First-principles data

Crystal  Space group  Theory  Theoretical band gap Eg [eV]
Mg2Cd4S3Se3  P3m1, no. 156  B3PW91  2.40